First-principles data

Within PBEsol, Si: the Si(001) surface with 1 B, 1 Cl and 4 H added, structure 21b920 is found to have an energy from the start of -0.17 eV.